Nb₂BeBP (P6̄m2, no. 187) was studied in PBEsol, where its phonon-limited resistivity along the most conductive direction at 300 K equals 21.66 μΩ·cm, its ρ_max/ρ_min over crystal directions equals 1.54, its ρph(77 K) from Ziman's resistivity formula equals 2.04 μΩ·cm, its phonon-limited (1/ρ)(dρ/dT) at T = 300 K equals 0.45 % per K, its Drude scattering time τ at 300 K equals 31.5 fs and its ħω_p (PBEsol) equals 2.35 eV.
SrNiP (P6₃/mmc, no. 194) was studied in r2SCAN, where its phonon-limited resistivity along the most conductive direction at 300 K equals 13.16 μΩ·cm, its ρ_max/ρ_min over crystal directions equals 61.51, its Ziman resistivity ρe-ph at T = 77 K (r²SCAN) equals 2.56 μΩ·cm, its r2SCAN relative temperature coefficient of the electron-phonon resistivity, d(ln ρ)/dT, at 300 K equals 0.38 % per K, its Drude momentum relaxation time at T = 300 K calculated with r²SCAN equals 13.0 fs and its plasma energy ħω_p (r2SCAN) equals 4.39 eV.
Within PBEsol, NaZnSn (P4/nmm, no. 129) is found to have a phonon-limited resistivity along the most conductive direction at 300 K of 21.82 μΩ·cm, a ρ_max/ρ_min over crystal directions of 6.94 and a resistivity of a square wire of width 8 nm at 300 K of 33.3 μΩ·cm.
Within PBEsol, SrRu2Ge2 (I4/mmm) is found to have a phonon-limited resistivity along the most conductive direction at 300 K of 26.31 μΩ·cm, a ρ_max/ρ_min over crystal directions of 1.22, a ρph(77 K) from Ziman's resistivity formula of 4.58 μΩ·cm, a phonon-limited (1/ρ)(dρ/dT) at T = 300 K of 0.36 % per K, a Drude scattering time τ at 300 K of 21.2 fs and a ħω_p (PBEsol) of 2.87 eV.
Within PBEsol, SrPdSb (P6̄m2, no. 187) is found to have a phonon-limited resistivity along the most conductive direction at 300 K of 16.57 μΩ·cm, a ρ_max/ρ_min over crystal directions of 4.65, a ρph(77 K) from Ziman's resistivity formula of 4.85 μΩ·cm, a phonon-limited (1/ρ)(dρ/dT) at T = 300 K of 0.34 % per K, a Drude scattering time τ at 300 K of 10.1 fs and a ħω_p (PBEsol) of 4.64 eV.
LaMgNi3Cu (R3m) was studied in PBEsol, where its phonon-limited resistivity along the most conductive direction at 300 K equals 19.60 μΩ·cm, its ρ_max/ρ_min over crystal directions equals 1.70, its ρph(77 K) from Ziman's resistivity formula equals 4.47 μΩ·cm, its phonon-limited (1/ρ)(dρ/dT) at T = 300 K equals 0.36 % per K, its Drude scattering time τ at 300 K equals 38.7 fs and its ħω_p (PBEsol) equals 2.16 eV.
Within r2SCAN, LiBaAuSbAs (P4/nmm, no. 129) is found to have a phonon-limited resistivity along the most conductive direction at 300 K of 29.27 μΩ·cm, a ρ_max/ρ_min over crystal directions of 28.19, a Ziman resistivity ρe-ph at T = 77 K (r²SCAN) of 9.55 μΩ·cm, a r2SCAN relative temperature coefficient of the electron-phonon resistivity, d(ln ρ)/dT, at 300 K of 0.34 % per K, a Drude momentum relaxation time at T = 300 K calculated with r²SCAN of 7.1 fs and a plasma energy ħω_p (r2SCAN) of 4.00 eV.
Within r2SCAN, SrAuSi (P-6m2) is found to have a phonon-limited resistivity along the most conductive direction at 300 K of 16.49 μΩ·cm, a ρ_max/ρ_min over crystal directions of 5.86, a Ziman resistivity ρe-ph at T = 77 K (r²SCAN) of 3.69 μΩ·cm, a r2SCAN relative temperature coefficient of the electron-phonon resistivity, d(ln ρ)/dT, at 300 K of 0.364 % per K, a Drude momentum relaxation time at T = 300 K calculated with r²SCAN of 8.5 fs and a plasma energy ħω_p (r2SCAN) of 5.01 eV.
Within PBEsol, CaNiZnSi2 (I-4m2) is found to have a phonon-limited resistivity along the most conductive direction at 300 K of 9.90 μΩ·cm, a ρ_max/ρ_min over crystal directions of 1.24, a ρph(77 K) from Ziman's resistivity formula of 1.45 μΩ·cm, a phonon-limited (1/ρ)(dρ/dT) at T = 300 K of 0.39 % per K, a Drude scattering time τ at 300 K of 17.9 fs and a ħω_p (PBEsol) of 4.91 eV.
Within r2SCAN, ZrIn₂ (I4₁/amd, no. 141) is found to have a phonon-limited resistivity along the most conductive direction at 300 K of 21.88 μΩ·cm, a ρ_max/ρ_min over crystal directions of 1.32, a Ziman resistivity ρe-ph at T = 77 K (r²SCAN) of 4.17 μΩ·cm, a r2SCAN relative temperature coefficient of the electron-phonon resistivity, d(ln ρ)/dT, at 300 K of 0.354 % per K, a Drude momentum relaxation time at T = 300 K calculated with r²SCAN of 16.6 fs and a plasma energy ħω_p (r2SCAN) of 3.52 eV.
Within PBEsol, Ti4C3N (Pm-3m) is found to have a phonon-limited resistivity along the most conductive direction at 300 K of 14.57 μΩ·cm, a ρ_max/ρ_min over crystal directions of 1.00, a ρph(77 K) from Ziman's resistivity formula of 0.61 μΩ·cm, a phonon-limited (1/ρ)(dρ/dT) at T = 300 K of 0.53 % per K, a Drude scattering time τ at 300 K of 15.0 fs and a ħω_p (PBEsol) of 4.73 eV.
Within PBEsol, Zr₂B₂S (R3̄m, no. 166) is found to have a phonon-limited resistivity along the most conductive direction at 300 K of 13.79 μΩ·cm, a ρ_max/ρ_min over crystal directions of 4.63, a ρph(77 K) from Ziman's resistivity formula of 1.56 μΩ·cm, a phonon-limited (1/ρ)(dρ/dT) at T = 300 K of 0.44 % per K, a Drude scattering time τ at 300 K of 16.1 fs and a ħω_p (PBEsol) of 4.03 eV.
Within PBEsol, Ca₃N (P3̄m1, no. 164) is found to have a phonon-limited resistivity along the most conductive direction at 300 K of 6.94 μΩ·cm, a ρ_max/ρ_min over crystal directions of 28.18, a ρph(77 K) from Ziman's resistivity formula of 1.39 μΩ·cm, a phonon-limited (1/ρ)(dρ/dT) at T = 300 K of 0.38 % per K, a Drude scattering time τ at 300 K of 78.6 fs and a ħω_p (PBEsol) of 2.47 eV.
Pd₂CuBe (Fm3̄m, no. 225) was studied in PBEsol, where its phonon-limited resistivity along the most conductive direction at 300 K equals 3.85 μΩ·cm, its ρ_max/ρ_min over crystal directions equals 1.00, its ρph(77 K) from Ziman's resistivity formula equals 0.48 μΩ·cm, its phonon-limited (1/ρ)(dρ/dT) at T = 300 K equals 0.39 % per K, its Drude scattering time τ at 300 K equals 36.3 fs and its ħω_p (PBEsol) equals 5.91 eV.
lithium monoboride (P6₃/mmc, no. 194) was studied in PBEsol, where its phonon-limited resistivity along the most conductive direction at 300 K equals 5.23 μΩ·cm, its ρ_max/ρ_min over crystal directions equals 8.67, its ρph(77 K) from Ziman's resistivity formula equals 1.28 μΩ·cm, its phonon-limited (1/ρ)(dρ/dT) at T = 300 K equals 0.418 % per K, its Drude scattering time τ at 300 K equals 16.7 fs and its ħω_p (PBEsol) equals 4.79 eV.
PdTl (P6/mmm, no. 191) was studied in PBEsol, where its phonon-limited resistivity along the most conductive direction at 300 K equals 6.09 μΩ·cm, its ρ_max/ρ_min over crystal directions equals 6.06, its ρph(77 K) from Ziman's resistivity formula equals 2.94 μΩ·cm, its phonon-limited (1/ρ)(dρ/dT) at T = 300 K equals 0.343 % per K, its Drude scattering time τ at 300 K equals 12.8 fs and its ħω_p (PBEsol) equals 5.28 eV.
Ti₂H₃ (P4̄m2, no. 115) was studied in PBEsol, where its phonon-limited resistivity along the most conductive direction at 300 K equals 31.73 μΩ·cm, its ρ_max/ρ_min over crystal directions equals 1.11, its ρph(77 K) from Ziman's resistivity formula equals 3.88 μΩ·cm, its phonon-limited (1/ρ)(dρ/dT) at T = 300 K equals 0.40 % per K, its Drude scattering time τ at 300 K equals 14.6 fs and its ħω_p (PBEsol) equals 3.19 eV.
Within r2SCAN, PrPd₄Ag₅ (P4/mmm, no. 123) is found to have a phonon-limited resistivity along the most conductive direction at 300 K of 6.75 μΩ·cm, a ρ_max/ρ_min over crystal directions of 2.52, a Ziman resistivity ρe-ph at T = 77 K (r²SCAN) of 1.62 μΩ·cm, a r2SCAN relative temperature coefficient of the electron-phonon resistivity, d(ln ρ)/dT, at 300 K of 0.348 % per K, a Drude momentum relaxation time at T = 300 K calculated with r²SCAN of 32.4 fs and a plasma energy ħω_p (r2SCAN) of 4.23 eV.
Hf₂CN (R3̄m, no. 166) was studied in PBEsol, where its phonon-limited resistivity along the most conductive direction at 300 K equals 10.00 μΩ·cm, its ρ_max/ρ_min over crystal directions equals 1.04, its ρph(77 K) from Ziman's resistivity formula equals 0.97 μΩ·cm, its phonon-limited (1/ρ)(dρ/dT) at T = 300 K equals 0.46 % per K, its Drude scattering time τ at 300 K equals 10.2 fs and its ħω_p (PBEsol) equals 6.87 eV.
Ni₂SbTe₂ (R3m, no. 160) was studied in PBEsol, where its phonon-limited resistivity along the most conductive direction at 300 K equals 21.66 μΩ·cm, its ρ_max/ρ_min over crystal directions equals 3.36, its ρph(77 K) from Ziman's resistivity formula equals 5.37 μΩ·cm, its phonon-limited (1/ρ)(dρ/dT) at T = 300 K equals 0.35 % per K, its Drude scattering time τ at 300 K equals 11.2 fs and its ħω_p (PBEsol) equals 3.94 eV.
Within r2SCAN, Ti₂CdC MAX phase is found to have a phonon-limited resistivity along the most conductive direction at 300 K of 11.92 μΩ·cm, a ρ_max/ρ_min over crystal directions of 5.31, a Ziman resistivity ρe-ph at T = 77 K (r²SCAN) of 2.09 μΩ·cm, a r2SCAN relative temperature coefficient of the electron-phonon resistivity, d(ln ρ)/dT, at 300 K of 0.404 % per K, a Drude momentum relaxation time at T = 300 K calculated with r²SCAN of 17.2 fs and a plasma energy ħω_p (r2SCAN) of 4.18 eV.
Within PBEsol, copper(II) selenide (P4/nmm, no. 129) is found to have a phonon-limited resistivity along the most conductive direction at 300 K of 22.30 μΩ·cm, a ρ_max/ρ_min over crystal directions of 1.19, a ρph(77 K) from Ziman's resistivity formula of 4.36 μΩ·cm, a phonon-limited (1/ρ)(dρ/dT) at T = 300 K of 0.35 % per K, a Drude scattering time τ at 300 K of 8.3 fs and a ħω_p (PBEsol) of 5.01 eV.
Li₃Al₂ (R3̄m, no. 166) was studied in r2SCAN, where its phonon-limited resistivity along the most conductive direction at 300 K equals 9.79 μΩ·cm, its ρ_max/ρ_min over crystal directions equals 1.26, its Ziman resistivity ρe-ph at T = 77 K (r²SCAN) equals 1.03 μΩ·cm, its r2SCAN relative temperature coefficient of the electron-phonon resistivity, d(ln ρ)/dT, at 300 K equals 0.405 % per K, its Drude momentum relaxation time at T = 300 K calculated with r²SCAN equals 16.3 fs and its plasma energy ħω_p (r2SCAN) equals 5.35 eV.
Within PBEsol, YNi₂P₂ (I4/mmm, no. 139) is found to have a phonon-limited resistivity along the most conductive direction at 300 K of 12.22 μΩ·cm, a ρ_max/ρ_min over crystal directions of 1.52 and a resistivity of a square wire of width 8 nm at 300 K of 25.2 μΩ·cm.
EuGe2-type strontium digermanide was studied in PBEsol, where its phonon-limited resistivity along the most conductive direction at 300 K equals 37.14 μΩ·cm, its ρ_max/ρ_min over crystal directions equals 2.75, its ρph(77 K) from Ziman's resistivity formula equals 8.40 μΩ·cm, its phonon-limited (1/ρ)(dρ/dT) at T = 300 K equals 0.36 % per K, its Drude scattering time τ at 300 K equals 22.6 fs and its ħω_p (PBEsol) equals 2.14 eV.
Sc₂TiSb₃ (R3̄m, no. 166) was studied in PBEsol, where its phonon-limited resistivity along the most conductive direction at 300 K equals 36.67 μΩ·cm, its ρ_max/ρ_min over crystal directions equals 1.67, its ρph(77 K) from Ziman's resistivity formula equals 6.47 μΩ·cm, its phonon-limited (1/ρ)(dρ/dT) at T = 300 K equals 0.37 % per K, its Drude scattering time τ at 300 K equals 15.1 fs and its ħω_p (PBEsol) equals 2.77 eV.
Within r2SCAN, LaAu (Cmcm, no. 63) is found to have a phonon-limited resistivity along the most conductive direction at 300 K of 22.45 μΩ·cm.
ThCo₂B₂C (I4/mmm, no. 139) was studied in PBEsol, where its phonon-limited resistivity along the most conductive direction at 300 K equals 19.60 μΩ·cm, its ρ_max/ρ_min over crystal directions equals 1.08, its ρph(77 K) from Ziman's resistivity formula equals 2.57 μΩ·cm, its phonon-limited (1/ρ)(dρ/dT) at T = 300 K equals 0.42 % per K, its Drude scattering time τ at 300 K equals 21.2 fs and its ħω_p (PBEsol) equals 3.34 eV.
Within PBEsol, CsCu₄SeS₂ (P4/mmm, no. 123) is found to have a phonon-limited resistivity along the most conductive direction at 300 K of 48.33 μΩ·cm, a ρ_max/ρ_min over crystal directions of 6.45 and a resistivity of a square wire of width 8 nm at 300 K of 74.2 μΩ·cm.
ZrCuSn (P6₃mc, no. 186) was studied in PBEsol, where its phonon-limited resistivity along the most conductive direction at 300 K equals 23.08 μΩ·cm, its ρ_max/ρ_min over crystal directions equals 4.90, its ρph(77 K) from Ziman's resistivity formula equals 8.62 μΩ·cm, its phonon-limited (1/ρ)(dρ/dT) at T = 300 K equals 0.35 % per K, its Drude scattering time τ at 300 K equals 13.0 fs and its ħω_p (PBEsol) equals 2.77 eV.
Within r2SCAN, RbRh₂P₂ (I4/mmm, no. 139) is found to have a phonon-limited resistivity along the most conductive direction at 300 K of 13.86 μΩ·cm, a ρ_max/ρ_min over crystal directions of 20.67, a Ziman resistivity ρe-ph at T = 77 K (r²SCAN) of 2.43 μΩ·cm, a r2SCAN relative temperature coefficient of the electron-phonon resistivity, d(ln ρ)/dT, at 300 K of 0.39 % per K, a Drude momentum relaxation time at T = 300 K calculated with r²SCAN of 20.4 fs and a plasma energy ħω_p (r2SCAN) of 3.44 eV.
Within PBEsol, LaCd₂Al₂ (I4/mmm, no. 139) is found to have a phonon-limited resistivity along the most conductive direction at 300 K of 20.46 μΩ·cm, a ρ_max/ρ_min over crystal directions of 2.09, a ρph(77 K) from Ziman's resistivity formula of 5.05 μΩ·cm, a phonon-limited (1/ρ)(dρ/dT) at T = 300 K of 0.35 % per K, a Drude scattering time τ at 300 K of 10.4 fs and a ħω_p (PBEsol) of 4.37 eV.